DFT results

gaseous In(acac)3, from the crystal with space group P21/c, Z = 4 per primitive cell, hypothetical packing taken from the Cr analogue
functional: rev-vdW-DF2
lowest normal-mode frequency (harmonic): 7 cm^-1